Computed values

| Formula | Space group | System | Theory | VBM depth below vacuum [eV] |
|---|---|---|---|---|
| NiSnTeO$_6$(0001) slab | P-31c | outermost layer Sn, subsurface 3 O, from the bulk band edges | r2SCAN+U | 6.3 |
| ZnH$_2$Se$_2$O$_8$(010) slab | P2$_1$/c | outermost layer O (out of 3 O), subsurface Se, 2 O (out of 3 O), O and ZnH, from the bulk band edges | r²SCAN | 10.0 |
| BaSrVF6 | P-31c | (10-10) surface, ending in Sr (out of SrVF2) over 2 F, VF2 (out of SrVF2) and 2 F, from the bulk band edges | r2SCAN+U | 2.2 |
| cotunnite-type BaBrCl(101) slab | - | outermost layer Br, subsurface Ba, from the bulk band edges | HSE06 | 8.2 |
| Ga2S3 | Imm2 | (110) surface, ending in S over Ga, from the bulk band edges | HSE06 | 6.8 |
| CaY$_2$O$_4$(001) slab | Pnma | outermost layer O, subsurface O and Ca, from the bulk band edges | r²SCAN | 6.1 |
| HgCd2Te2Se | Cmc21 | (100) surface, ending in HgSe over Cd, from the bulk band edges | HSE06 | 5.7 |
| La$_2$Mn$_2$O$_3$Se$_2$(103) slab | I4/mmm | outermost layer MnO, subsurface Se, from the bulk band edges | HSE06 | 4.5 |
| Ca$_4$Ta$_2$O$_9$(10-2) slab | P2$_1$/c | outermost layer CaO, subsurface 2 O, from the bulk band edges | HSE06 | 6.4 |
| Cs$_2$In$_2$(Te$_4$O$_{10}$)(TeO$_3$)$_2$(012) slab | P-1 | outermost layer O, subsurface a half-occupied layer of Te, O, O and O, from the bulk band edges | r²SCAN | 6.3 |
| Ca$_2$Sn$_3$O$_8$(100) slab | C2/m | outermost layer Ca, subsurface 4 O, from the bulk band edges | r²SCAN | 4.5 |
| NiSi3P4 | I-42m | (001) surface, ending in 2 P over 2 Si, from the bulk band edges | HSE06 | 5.4 |